gaseous Ta(NtBu)H3, name: (tert-butylimido)trihydridotantalum
functional: binary-encounter-Bethe (BEB) theory on Hartree-Fock orbitals with an ωB97M-V threshold
remark: not checked against measurements; Hartree-Fock's electronic state may differ from DFT's
total electron ionization (EI) cross-section maximum: 18.5 Å²
electron kinetic energy at the ionisation cross-section peak (E_peak): 72 eV

gaseous CrO, name: chromium monoxide
functional: binary-encounter-Bethe (BEB) theory on Hartree-Fock orbitals with an ωB97M-V threshold
remark: not checked against measurements; Hartree-Fock's electronic state may differ from DFT's
total electron ionization (EI) cross-section maximum: 4.78 Å²
electron kinetic energy at the ionisation cross-section peak (E_peak): 87 eV

gaseous Fe(O2CH), name: (formato)iron
functional: binary-encounter-Bethe (BEB) theory on Hartree-Fock orbitals with an ωB97M-V threshold
remark: not checked against measurements; Hartree-Fock's electronic state may differ from DFT's; a ground state's spin is unsure
total electron ionization (EI) cross-section maximum: 7.54 Å²
electron kinetic energy at the ionisation cross-section peak (E_peak): 92 eV

gaseous In(NEtMe)2, name: bis(ethylmethylamido)indium
functional: binary-encounter-Bethe (BEB) theory on Hartree-Fock orbitals with an ωB97M-V threshold
remark: not checked against measurements; its ionization threshold is unsure
total electron ionization (EI) cross-section maximum: 25.0 Å²
electron kinetic energy at the ionisation cross-section peak (E_peak): 76 eV

gaseous GeCl3(NH2), name: aminotrichlorogermane
functional: binary-encounter-Bethe (BEB) theory on Hartree-Fock orbitals with an ωB97M-V threshold
remark: not checked against measurements
total electron ionization (EI) cross-section maximum: 14.0 Å²
electron kinetic energy at the ionisation cross-section peak (E_peak): 72 eV

gaseous SnF4(PMe3), name: tetrafluoro(trimethylphosphine)tin
functional: binary-encounter-Bethe (BEB) theory on Hartree-Fock orbitals with an ωB97M-V threshold
remark: not checked against measurements
total electron ionization (EI) cross-section maximum: 16.7 Å²
electron kinetic energy at the ionisation cross-section peak (E_peak): 94 eV

gaseous VOF3, name: trifluorooxovanadium
functional: binary-encounter-Bethe (BEB) theory on Hartree-Fock orbitals with an ωB97M-V threshold
remark: not checked against measurements; Hartree-Fock's electronic state may differ from DFT's
total electron ionization (EI) cross-section maximum: 6.65 Å²
electron kinetic energy at the ionisation cross-section peak (E_peak): 122 eV

gaseous FeCpMe(CO), name: carbonyl(cyclopentadienyl)(methyl)iron
functional: binary-encounter-Bethe (BEB) theory on Hartree-Fock orbitals with an ωB97M-V threshold
remark: not checked against measurements; Hartree-Fock's electronic state may differ from DFT's
total electron ionization (EI) cross-section maximum: 18.8 Å²
electron kinetic energy at the ionisation cross-section peak (E_peak): 82 eV

gaseous Ag(MeCp), name: (methylcyclopentadienyl)silver
functional: binary-encounter-Bethe (BEB) theory on Hartree-Fock orbitals with an ωB97M-V threshold
remark: not checked against measurements; Hartree-Fock's electronic state may differ from DFT's
total electron ionization (EI) cross-section maximum: 19.9 Å²
electron kinetic energy at the ionisation cross-section peak (E_peak): 72 eV

gaseous ZrO, name: zirconium monoxide
functional: binary-encounter-Bethe (BEB) theory on Hartree-Fock orbitals with an ωB97M-V threshold
remark: not checked against measurements; its ionization threshold is unsure; Hartree-Fock's electronic state may differ from DFT's; a ground state's spin is unsure; spin-contaminated
total electron ionization (EI) cross-section maximum: 7.35 Å²
electron kinetic energy at the ionisation cross-section peak (E_peak): 59 eV

gaseous Nb(OH)2, name: dihydroxoniobium
functional: binary-encounter-Bethe (BEB) theory on Hartree-Fock orbitals with an ωB97M-V threshold
remark: not checked against measurements; Hartree-Fock's electronic state may differ from DFT's
total electron ionization (EI) cross-section maximum: 8.80 Å²
electron kinetic energy at the ionisation cross-section peak (E_peak): 78 eV

gaseous In(OMe)2, name: dimethoxoindium
functional: binary-encounter-Bethe (BEB) theory on Hartree-Fock orbitals with an ωB97M-V threshold
remark: not checked against measurements
total electron ionization (EI) cross-section maximum: 12.6 Å²
electron kinetic energy at the ionisation cross-section peak (E_peak): 85 eV

gaseous RuCp, name: (cyclopentadienyl)ruthenium
functional: binary-encounter-Bethe (BEB) theory on Hartree-Fock orbitals with an ωB97M-V threshold
remark: not checked against measurements; Hartree-Fock's electronic state may differ from DFT's
total electron ionization (EI) cross-section maximum: 17.9 Å²
electron kinetic energy at the ionisation cross-section peak (E_peak): 72 eV

gaseous OsS2, name: osmium disulfide
functional: binary-encounter-Bethe (BEB) theory on Hartree-Fock orbitals with an ωB97M-V threshold
remark: not checked against measurements; its ionization threshold is unsure; Hartree-Fock's electronic state may differ from DFT's
total electron ionization (EI) cross-section maximum: 12.1 Å²
electron kinetic energy at the ionisation cross-section peak (E_peak): 64 eV

gaseous TaCl3(NMe2), name: trichloro(dimethylamido)tantalum
functional: binary-encounter-Bethe (BEB) theory on Hartree-Fock orbitals with an ωB97M-V threshold
remark: not checked against measurements; Hartree-Fock's electronic state may differ from DFT's
total electron ionization (EI) cross-section maximum: 20.5 Å²
electron kinetic energy at the ionisation cross-section peak (E_peak): 74 eV

gaseous ScCl3(PH3), name: trichloro(phosphine)scandium
functional: binary-encounter-Bethe (BEB) theory on Hartree-Fock orbitals with an ωB97M-V threshold
remark: not checked against measurements; Hartree-Fock's electronic state may differ from DFT's
total electron ionization (EI) cross-section maximum: 16.7 Å²
electron kinetic energy at the ionisation cross-section peak (E_peak): 69 eV

gaseous SiH3, name: silyl radical
functional: binary-encounter-Bethe (BEB) theory on Hartree-Fock orbitals with an ωB97M-V threshold
total electron ionization (EI) cross-section maximum: 4.87 Å²

gaseous GeMe3(OSiH3), name: trimethyl(siloxy)germane
functional: binary-encounter-Bethe (BEB) theory on Hartree-Fock orbitals with an ωB97M-V threshold
remark: not checked against measurements
total electron ionization (EI) cross-section maximum: 17.0 Å²
electron kinetic energy at the ionisation cross-section peak (E_peak): 73 eV

gaseous Cu(OiPr), name: isopropoxocopper
functional: binary-encounter-Bethe (BEB) theory on Hartree-Fock orbitals with an ωB97M-V threshold
remark: not checked against measurements; Hartree-Fock's electronic state may differ from DFT's
total electron ionization (EI) cross-section maximum: 12.8 Å²
electron kinetic energy at the ionisation cross-section peak (E_peak): 93 eV

gaseous HfCp(OMe)2, name: (cyclopentadienyl)dimethoxohafnium
functional: binary-encounter-Bethe (BEB) theory on Hartree-Fock orbitals with an ωB97M-V threshold
remark: not checked against measurements; Hartree-Fock's electronic state may differ from DFT's
total electron ionization (EI) cross-section maximum: 23.9 Å²
electron kinetic energy at the ionisation cross-section peak (E_peak): 76 eV

gaseous Ru(allyl)(cod), name: (allyl)(1,5-cyclooctadiene)ruthenium
functional: binary-encounter-Bethe (BEB) theory on Hartree-Fock orbitals with an ωB97M-V threshold
remark: not checked against measurements; Hartree-Fock's electronic state may differ from DFT's
total electron ionization (EI) cross-section maximum: 32.7 Å²
electron kinetic energy at the ionisation cross-section peak (E_peak): 74 eV

gaseous La(OH), name: hydroxolanthanum
functional: binary-encounter-Bethe (BEB) theory on Hartree-Fock orbitals with an ωB97M-V threshold
remark: not checked against measurements; its ionization threshold is unsure; Hartree-Fock's electronic state may differ from DFT's
total electron ionization (EI) cross-section maximum: 9.95 Å²
electron kinetic energy at the ionisation cross-section peak (E_peak): 42 eV

gaseous HfCpF, name: (cyclopentadienyl)fluorohafnium
functional: binary-encounter-Bethe (BEB) theory on Hartree-Fock orbitals with an ωB97M-V threshold
remark: not checked against measurements; its ionization threshold is unsure; Hartree-Fock's electronic state may differ from DFT's; spin-contaminated
total electron ionization (EI) cross-section maximum: 16.1 Å²
electron kinetic energy at the ionisation cross-section peak (E_peak): 73 eV

gaseous SiClBr, name: bromochlorosilylene
functional: binary-encounter-Bethe (BEB) theory on Hartree-Fock orbitals with an ωB97M-V threshold
remark: not checked against measurements
total electron ionization (EI) cross-section maximum: 10.3 Å²
electron kinetic energy at the ionisation cross-section peak (E_peak): 62 eV

gaseous BOF2, name: difluorooxoboron
functional: binary-encounter-Bethe (BEB) theory on Hartree-Fock orbitals with an ωB97M-V threshold
remark: not checked against measurements
total electron ionization (EI) cross-section maximum: 4.31 Å²
electron kinetic energy at the ionisation cross-section peak (E_peak): 120 eV

gaseous In(PH3), name: (phosphine)indium
functional: binary-encounter-Bethe (BEB) theory on Hartree-Fock orbitals with an ωB97M-V threshold
remark: not checked against measurements
total electron ionization (EI) cross-section maximum: 10.5 Å²
electron kinetic energy at the ionisation cross-section peak (E_peak): 54 eV

gaseous Ru(EtCp)(CO), name: carbonyl(ethylcyclopentadienyl)ruthenium
functional: binary-encounter-Bethe (BEB) theory on Hartree-Fock orbitals with an ωB97M-V threshold
remark: not checked against measurements; Hartree-Fock's electronic state may differ from DFT's
total electron ionization (EI) cross-section maximum: 23.9 Å²
electron kinetic energy at the ionisation cross-section peak (E_peak): 78 eV

gaseous Al2Cl6, name: aluminium trichloride dimer
functional: binary-encounter-Bethe (BEB) theory on Hartree-Fock orbitals with an ωB97M-V threshold
remark: not checked against measurements
total electron ionization (EI) cross-section maximum: 21.5 Å²
electron kinetic energy at the ionisation cross-section peak (E_peak): 72 eV

gaseous Y(SH)2, name: bis(sulfanyl)yttrium
functional: binary-encounter-Bethe (BEB) theory on Hartree-Fock orbitals with an ωB97M-V threshold
remark: not checked against measurements; Hartree-Fock's electronic state may differ from DFT's
total electron ionization (EI) cross-section maximum: 13.4 Å²
electron kinetic energy at the ionisation cross-section peak (E_peak): 56 eV

gaseous Ir(NH2)2, name: diamidoiridium
functional: binary-encounter-Bethe (BEB) theory on Hartree-Fock orbitals with an ωB97M-V threshold
remark: not checked against measurements; Hartree-Fock's electronic state may differ from DFT's
total electron ionization (EI) cross-section maximum: 11.5 Å²
electron kinetic energy at the ionisation cross-section peak (E_peak): 75 eV

gaseous HfCp(NH2)3, name: triamido(cyclopentadienyl)hafnium
functional: binary-encounter-Bethe (BEB) theory on Hartree-Fock orbitals with an ωB97M-V threshold
remark: not checked against measurements; Hartree-Fock's electronic state may differ from DFT's
total electron ionization (EI) cross-section maximum: 22.6 Å²
electron kinetic energy at the ionisation cross-section peak (E_peak): 75 eV

gaseous GeH2Ph, name: dihydrido(phenyl)germanium
functional: binary-encounter-Bethe (BEB) theory on Hartree-Fock orbitals with an ωB97M-V threshold
remark: not checked against measurements
total electron ionization (EI) cross-section maximum: 16.6 Å²
electron kinetic energy at the ionisation cross-section peak (E_peak): 69 eV